DFT results

We ran r²SCAN on Pt8Ag in P-31m and found that its a-axis lattice constant is 4.839 Å, its c is 6.847 Å, its D_calc is 19.95 g/cm³, its mean nearest-neighbour (NN) spacing is 2.789 Å and its shortest interatomic distance d_min is 2.788 Å.

We ran HSE06 on Hf substituting for Ta (site 2 of 2) in Ta2NbWSi8 in P2/m (1 in 8) (remark: doubtful: it includes the strain energy of another functional's geometry) and found that its substitution energy E_sub is 0.65 eV.

We ran r²SCAN on L21 TiPd2In (110) (11.2 Å film) and found that its theoretical energy band gap is 0.00 eV.

When Hf substituting for Ni in Ni2SiO4 in Fd-3m (1 in 8) is calculated with r²SCAN+rVV10, the net spin magnetic moment per cell is 12 μB and the maximum local spin moment is 1.627 μB.

When Ag2Zn8Ga in C2/m is calculated with GGA-PBEsol, the mean atomic volume is 14.9 A^3/atom.

We ran LDA on MnCo4Ga5 (110) in P4/mmm (7.9 Å film) and found that its workfunction is 4.91 eV.

We ran HSE06 on Nb6WPd (100) in I4/mmm (11.4 Å film) and found that its theoretical energy band gap is 0.00 eV.

When SrCF in C2/m is calculated with vdW-DF3-opt1, the theoretical energy band gap is 3.54 eV.

When CaAs in P-62m is calculated with r²SCAN (remark: doubtful: the gap is so narrow that the bands may be crossed or inverted), the theoretical energy band gap is 0.09 eV.

When Zr3InCN in P-3m1 is calculated with r²SCAN, the a-axis lattice constant is 3.327 Å and the c is 20.21 Å.

We ran LDA on KTlInTiCl6 in R3 and found that its near-Fermi-level density of states (DOS, window half-width ≈ 0.4 eV) is 0.430 states/eV per atom, its spin polarisation near the Fermi level is 87.74 % and its maximum local spin moment is 0.828 μB.

We ran GGA-PBEsol on YRh4Ge2 (001) in P42/mnm (9.6 Å film) and found that its near-Fermi-level density of states (DOS, window half-width ≈ 0.2 eV) is 0.947 states/eV per atom.

When CsKMg2SbAs in Imm2 is calculated with HSE06, the effective mass of electrons is 0.17 m0.

We ran GGA-PBEsol on Sc2Ni2Pd2ZnCd in P-4m2 and found that its near-Fermi-level density of states (DOS, window half-width ≈ 0.4 eV) is 0.616 states/eV per atom.

We ran PET-MAD-S 1.6 (machine-learned potential) on NbMoPd4 in Pmmm and found that its mean atomic volume is 15.2 A^3/atom.

We ran HSE06 on Pd incorporated on the S sublattice (PdS) (3-fold site) in Sb2AsS2 in C2/m (1 in 12) and found that its theoretical widest DOS gap near the Fermi level E_F is 0.575 eV and its theoretical gap between the highest occupied and lowest unoccupied levels is 0.575 eV.

We ran r²SCAN on Re incorporated on the Al sublattice (ReAl) in cubic TiAl3 (1 in 24) and found that its a-axis lattice constant is 3.950 Å, its doped-site bond distance d_avg, averaged over the 12 nearest neighbours is 2.750 Å and its relative change in volume per atom is -0.432 %.

We ran LDA on RbMnP (101) in P4/nmm (14.5 Å film) (remark: doubtful) and found that its spin polarisation near the Fermi level is -39.24 %.

We ran GGA-PBEsol on cubic BAs (110) (22.0 Å film) and found that its conduction band minimum below the vacuum level is 4.88 eV.

When Li2MnBr2Cl2 in Pmm2 is calculated with HSE06, the maximum local spin moment is 4.616 μB.

When Hf incorporated on the Sc sublattice (HfSc) (6-fold site) in Sc8C3NS3 in R-3m (1 in 16) is calculated with GGA-PBEsol, the near-Fermi-level density of states (DOS, window half-width ≈ 0.4 eV) is 0.362 states/eV per atom.

When neutral antisite Pt on the Si sublattice (PtSi) in PtGaSi in P4/nmm (24-atom cell, from the pure elements) is calculated with HSE06 (remark: doubtful: it includes the strain energy of another functional's geometry), the formation energy is 0.91 eV.

When neutral antisite Ge on the Pt sublattice (GePt) in Ca2Pt2Ge in Fdd2 (30-atom cell) is calculated with HSE12, the near-Fermi-level density of states (DOS, window half-width ≈ 0.4 eV) is 0.265 states/eV per atom.

When Ti4NiCu in P4/mmm is calculated with WC, the theoretical energy band gap is 0.00 eV.

We ran TM on Pd6Ni2AgSn3 in C2/m (remark: doubtful: it includes the strain energy of another functional's geometry) and found that its formation energy from the elements is -0.43 eV per atom.

When Ba2SrCaO4 in P2/m is calculated with DSH, the theoretical widest DOS gap near the Fermi level E_F is 5.151 eV and the theoretical gap between the highest occupied and lowest unoccupied levels is 5.151 eV.

When a sheet of Ga4Se3S in C2/m (1 layer) is calculated with HISS+SOC (remark: doubtful), the conduction band minimum below the vacuum level is 3.38 eV.

We ran r²SCAN+SOC on a neutral vacancy on the Si sublattice (VSi) (9-fold site) in Zr4NiSi4 in C2/m (27-atom cell, from the pure elements) (remark: doubtful: it includes the strain energy of another functional's geometry) and found that its formation energy is 3.10 eV.

When La incorporated on the Ba sublattice (LaBa) (site 2 of 4) in Ba7Al13 in P-3m1 (1 in 14) is calculated with GGA-PBEsol, the near-Fermi-level density of states (DOS, window half-width ≈ 0.4 eV) is 0.491 states/eV per atom.

When neutral antisite C on the N sublattice (C_N) (next to 6 Ta) in Ta3V2CN4 in P-6m2 (40-atom cell) is calculated with optB88-vdW, the near-Fermi-level density of states (DOS, window half-width ≈ 0.4 eV) is 0.458 states/eV per atom.

When a neutral vacancy on the Se sublattice (VSe) (next to 1 Pt and 2 Sn) in a sheet of SnPtS2Se2 (36-atom cell) is calculated with HISS+SOC (remark: doubtful), the valence band maximum below the vacuum level is 6.38 eV.

We ran HSE06 on Sr2PbSnO6 in P21/c and found that its theoretical widest DOS gap near the Fermi level E_F is 2.316 eV and its theoretical gap between the highest occupied and lowest unoccupied levels is 2.316 eV.